DFT results

formula, space group, system, theory, substitution energy [eV]
Ba2CaYTe4, P2/m, "Ti substituting for Y, 1 in 4", MACE-MPA-0 (machine-learned potential), 2.5